Simulation summary

Calculations on the gas-phase reaction Pt(CO)3(NMe3) → Pt(CO)2(NMe3) + CO with a collision-limit estimate on ωB97M(2)//PBE0-D3(BJ) (remark: not checked against measurements; at the collision or kT/h limit) yield an upper bound on log10(k∞/s⁻¹) at 400 °C of 13.1. Calculations on ZrCl<sub>4</sub>/hydroxylated β-Ga<sub>2</sub>O<sub>3</sub>(010) with terminal and bridging OH coverages of 5.8 and 5.8 nm⁻² respectively (coverage 0.73 per nm², reacted: split into ZrCl3 (on Ga and O) and Cl (on Ga), 1 Zr-Cl bond opened) with RPBE-D3//r2SCAN+rVV10 (remark: not checked against measurements; other products may be lower) yield a reactive adsorption energy E<sub>ads</sub> vs. gas-phase adsorbate (more negative = stronger binding) of -1.79 eV. Calculations on an Au<sub>Ga</sub> center in GaP (total magnetic moment 1 μB for q = -1 and 0 μB for q = -2) with hybrid DFT (HSE06) (remark: from an extrapolated curve; such barriers missed their lab check, and real ones can be far lower) yield an E<sub>b</sub>,p (classical, CC diagram, q = -2 before capture) of 1.34 eV. With ωB97M-V with measured sublimation enthalpies and rev-vdW-DF2's formation energy of the solid, we obtain for the reaction Mo((CH3)3CN)2(N(CH3)2)2(g) + Si2Cl6(g) + 4 H2(g) → MoSi2(s) + 2 CH3C(CH2)CH3(g) + 2 CH3NCH2(g) + 6 HCl(g) + 2 NH3(g) (remark: this method missed its lab check) a 298 K reaction enthalpy of 3.45 eV. Calculations on (ethylcyclopentadienyl)(pyrrolyl)ruthenium adsorbed on a full inhibitor layer of acetic acid (bound by AcOH + NH2* → C2H3O2* + NH3; 4.3 per nm²), less one molecule per cell, on amorphous Si3N4 with 4.3 NH2 and 4.3 NH per nm² (1.16 nm² cell) with optB88-vdW//r2SCAN+rVV10 (remark: not checked against measurements; one patch of a glass that a learned potential made; the slab has a lower form) yield a ΔE<sub>ads</sub> for the molecularly adsorbed state (negative = stable) of -1.24 eV. With LC-ωPBE-D3(BJ)/SMD//B3LYP-D4, we obtain for HCl-mediated Ga–P bond scission in the GaP model cluster Ga(OH)<sub>2</sub>(H<sub>2</sub>O)-PH<sub>2</sub> in water (3 more waters included explicitly, 1 mol dm⁻³ etchant with its components already associated, metal first takes up the new ligand) (remark: this method missed its lab check; in ωB97M-V/SMD it lies below a neighboring minimum, so is no barrier from that side; includes the metal's uptake of water; the metal may hold too few waters) a relative Gibbs energy of TS3 (Ga-P scission, 25 °C, separated reactants = 0) of -37.5 kJ mol⁻¹. With RPBE, we obtain for tetragonal Mo<sub>5</sub>Si<sub>3</sub> (I4/mcm, No. 140) (remark: not checked against measurements) a Sharvin conductance per unit area through the (001) plane of 0.435 ×10¹⁵ S/m², a Sharvin conductance per unit area through the (100) plane of 0.487 ×10¹⁵ S/m², a Sharvin conductance per unit area through the (110) plane of 0.456 ×10¹⁵ S/m², a Sharvin conductance per unit area through the (101) plane of 0.448 ×10¹⁵ S/m², a Sharvin conductance per unit area through the (111) plane of 0.455 ×10¹⁵ S/m² and a ⟨G/A⟩ in the ballistic limit, averaged over all plane normals of 0.466 ×10¹⁵ S/m². Calculations on a single copper adatom on the (111) surface of rhodium with quarter-monolayer chlorine coverage with RPBE (remark: the same calculation in r2SCAN+rVV10 missed its lab check on metal adatoms; the adatom is metastable, as it's lower once it enters or rearranges the surface; the added element's arrangement is assumed) yield an adatom binding energy relative to the free atom (negative = bound) of -2.627 eV.